First-principles data

When Ag in the symmetric tilt Σ3(112)/[1-10] GB of fcc Rh (area per solute atom of 0.71 nm²) is calculated with DFT (r2SCAN) (remark: not checked against measurements), the free-surface segregation energy from a substitutional site in bulk Rh (negative if bound) (solute left where the cleavage finds it) is -0.74 eV.
When Ti at the coincidence interface of Rh(111) with two sheets of graphene (one solute atom per 0.81 nm², matched at 13:16 surface cells, rotated by 13.9°, graphene strained by -1.6% and -1.6%) is calculated with r²SCAN+rVV10 (remark: not checked against measurements; an idealized interface, with no sites tried inside the graphene; the host has moments that may be an artifact), the free-surface segregation energy from a substitutional site in bulk Rh (negative if bound) (solute on the Rh fracture surface) is -0.45 eV.
When Zr segregant at the O-terminated Rh(111)/SiO2(0001) coincidence interface (SiO2 as α-quartz) (1 solute per 0.81 nm², 13:4 surface unit cell match, twist angle 13.9°, SiO2 strain -1.5% and -1.5%) is calculated with DFT (r2SCAN) (remark: not checked against measurements; an idealized interface, with no sites tried inside the SiO2; the host has moments that may be an artifact; the fracture surfaces are metastable; the bare oxygen-rich face may have a lower form), the free-surface segregation energy from a substitutional site in bulk Rh (negative if bound) (solute on the Rh fracture surface) is -0.57 eV.